r²SCAN on r²SCAN+rVV10 geometries gives a free-standing (-111) slab of monoclinic (P21/c) Hf0.5Zr0.5O2 with 6 cation layers (alternating Hf/Zr cation planes, unpassivated, 2 Dy_Hf + 1 V_O per 44 Å² surface cell, dopants in the top cation layer) (remark: not checked against measurements) a Dy incorporation energy per Dy (bixbyite Dy2O3 in, monoclinic HfO2 out) of -0.325 eV per Dy and a vacuum-level step change ΔΔE_vac (doped minus undoped, dopant side minus opposite side) of -1.08 eV.